DFT results

Within MEAM (force field), Mn2CoNi in Pmmm (+1.2% biaxial strain in the (010) plane) is found to have a volume of 11.6 Å³ per atom.
MnSnNAs in #156 was studied in DFT (PBEsol), where its magnetic moment equals 0.67 μB per atom.
Within rigid-ion Morse (force field), MgZn3O4 in I-42m (+1.5% biaxial strain in the (001) plane) is found to have an energy relative to the unstrained cell of 1.103 meV/atom and a mean in-plane stress, positive in tension of 0.954 GPa.
La2FeAlO6 in P4/mmm was studied in DFT (PBEsol), where its magnetic moment equals 0.25 μB per atom.